{"formula": "Pb2 S1 Se1", "sg": "R-3m", "case": "point defect Li(i)^×, supercell size: 28 atoms", "xc": "DFT (PBEsol)", "maximum host-atom displacement [Å]": 0.286}
{"formula": "zirconium ditelluride (ZrTe2)", "sg": "P-3m1", "case": "point defect O(i)^×, supercell size: 27 atoms", "xc": "PBE+D3(BJ)", "maximum host-atom displacement [Å]": 0.798}
{"formula": "SbSeI", "sg": "Pnma", "case": "neutral F interstitial, 24-atom cell", "xc": "r2SCAN+D3(BJ)", "maximum host-atom displacement [Å]": 0.508}
{"formula": "fcc palladium", "case": "point defect N(i)^×, supercell size: 27 atoms", "xc": "DFT (PBEsol)", "maximum host-atom displacement [Å]": 0.058}
{"formula": "phenacite-type germanium(IV) nitride", "case": "point defect H(i)^×, supercell size: 28 atoms", "xc": "DFT (PBE)", "maximum host-atom displacement [Å]": 0.192}
{"formula": "Li6 O4 Zn1", "sg": "P42/nmc", "case": "point defect H(i)^×, supercell size: 44 atoms", "xc": "DFT (PBE)", "maximum host-atom displacement [Å]": 0.362}
{"formula": "Li2 N1 O2 P1", "sg": "Cmc21", "case": "point defect Va(N)^×, supercell size: 48 atoms", "xc": "DFT (r2SCAN)", "maximum host-atom displacement [Å]": 0.114}
{"formula": "Bi2 Mg1 Sn1", "sg": "R3m", "case": "point defect Cu(i)^×, supercell size: 28 atoms", "xc": "DFT (PBE)", "maximum host-atom displacement [Å]": 0.142}